Calculated properties

Within DFT (r2SCAN), scandium ruthenium silicide (Sc₆Ru₅Si) (Cmmm) is found to have an electrical resistivity along the a axis at 300 K of 14 uOhm cm, an electrical resistivity along the b axis at 300 K of 17 uOhm cm and a c-axis resistivity at 300 K of 9.1 uOhm cm.